[HSE06 hybrid DFT] CaMnRuGe₂ (I4̄m2), cadmium replacing calcium (Cd_Ca), 1 of 5 replaced: density of states within about 0.4 eV of the Fermi level = 0.314 states/eV per atom, spin polarisation near the Fermi level = -5.75 %, net spin moment of the cell = 16.6 μB, largest spin moment on one atom = 3.981 μB
[OFR2] L12 Ni3Sn (Pm-3m): density of states within about 0.4 eV of the Fermi level = 0.828 states/eV per atom
[r2SCAN meta-GGA] Zr₁₃V₂Ni₁₂Al₃ (P1), short dopant–dopant distance: density of states within about 0.4 eV of the Fermi level = 0.762 states/eV per atom, spin polarisation near the Fermi level = 2.27 %, net spin moment of the cell = 3.163 μB, largest spin moment on one atom = 2.280 μB
[HSE06 hybrid DFT] A15 Mo3Al (Pm-3n), Pd substituting for Mo, 1 in 24: density of states within about 0.4 eV of the Fermi level = 0.431 states/eV per atom